We ran PBEsol on Mg4Sc5Rh(110) [#123] (9.2 Å thick film) and found that its work function is 3.54 eV. We ran PBEsol on ZrNiGe(010) [#62] (3.9 Å thick film) and found that its work function is 4.38 eV. We ran r2SCAN on CaSn2(11-20) [#166] (6.6 Å thick film) and found that its work function is 3.84 eV. We ran LDA on MgHfNiZn(110) [#216] (4.4 Å thick film) and found that its work function is 4.28 eV. We ran HSE06 on a film, in (101) orientation, of TiAg (around 14 Å in thickness) and found that its work function is 4.11 eV. We ran rVV10 on a film, in (110) orientation, of NbPt4Pd2 (with a thickness of about 11 Å, orientation given in the ordered crystal's own axes) and found that its work function is 5.33 eV. We ran LDA on a film, in (001) orientation, of TiGa2 (around 12 Å in thickness) and found that its work function is 4.32 eV. When a nanosheet of PdNb2S6 [#12] (number of layers: 1) is calculated with r²SCAN+D3(BJ), the work function is 5.73 eV. We ran r2SCAN on the (100) surface of MnRh5Cu2 [I4/mmm] (5.6 Å film) and found that its work function is 4.79 eV. We ran r²SCAN+rVV10 on RuNi4Al5(100) [#12] (11.8 Å thick film) and found that its work function is 4.41 eV. When IrCo2Ni(11-20) [#187] (6.5 Å thick film) is calculated with HSE03, the work function is 4.33 eV. When Mg5Rh4Ga2(001) [#2] (22.4 Å thick film) is calculated with PBEsol, the work function is 4.43 eV. We ran N12 on the (010) surface of La8AgCu2 [C2/m] (7.7 Å film) and found that its work function is 2.61 eV. We ran r²SCAN+rVV10 on LaPd2GaGe(100) [#129] (6.5 Å thick film) and found that its work function is 3.82 eV. When AlB3As4(11-20) [#160] (5.2 Å thick film) is calculated with r2SCAN, the work function is 5.50 eV. We ran HSE06 on V5Al3(100) [#139] (7.3 Å thick film) and found that its work function is 4.54 eV. We ran PBEsol on Sc2RuAl3(10-10) [#194] (13.7 Å thick film) and found that its work function is 3.57 eV. When a film, in (100) orientation, of NiAl2 (thickness ≈ 8 Å, indexed as {100} in the underlying tetragonal cell) is calculated with LDA, the work function is 4.76 eV. We ran HISS on the (110) surface of NbW2Ge2Si4 [I4mm] (6.9 Å film) and found that its work function is 4.38 eV. We ran vdW-DF-cx on a (100) film of Ca2Ni2Ge (about 9 Å thick (on the ordered crystal's own axes), with Li for the outermost Ca) and found that its work function is 3.11 eV. We ran PBEsol on a film, in (0001) orientation, of Ir (thickness of about 13 Å, with substitution of the outermost Ir by Ru) and found that its work function is 5.20 eV. We ran optB88-vdW on a film, in (10-10) orientation, of MgSc2B6 (~14 Å thick ({11-20} of the parent hexagonal lattice)) and found that its work function is 4.02 eV. We ran r2SCAN on Fe3Pt2Pd(001) [#10] (13.0 Å thick film) and found that its work function is 4.91 eV. We ran PBEsol on Zr3ZnO(110) [#63] (9.7 Å thick film) and found that its work function is 3.58 eV. When Y3IrNi2Al3(10-10) [#189] (6.0 Å thick film) is calculated with PBEsol, the work function is 2.98 eV. We ran HSE06 on Sc3S2(0001) [#167] (8.8 Å thick film) and found that its work function is 4.15 eV. We ran PBEsol on ScHfTi2Sb2(100) [#107] (5.9 Å thick film) and found that its work function is 3.87 eV. We ran PBEsol on CoNiB(010) [#43] (9.2 Å thick film) and found that its work function is 5.39 eV. When Fe5Pt3PdNi(110) [#99] (5.6 Å thick film) is calculated with r2SCAN, the work function is 4.78 eV. We ran LDA on Au6Sn3Bi(100) [#36] (9.3 Å thick film) and found that its work function is 4.32 eV. When Ag4SbSe4(110) [#12] (11.0 Å thick film) is calculated with LDA, the work function is 5.57 eV. When MgScRhPt(110) [#216] (4.5 Å thick film) is calculated with HSE06 (remark: doubtful), the work function is 4.01 eV.